1. IrRu$_3$ (P-6m2), (11-20)-oriented surface, slab thickness = 8.1 Å: OFR2 (remark: doubtful: it includes the strain energy of another functional's geometry) surface energy per unit area 3.7 J/m²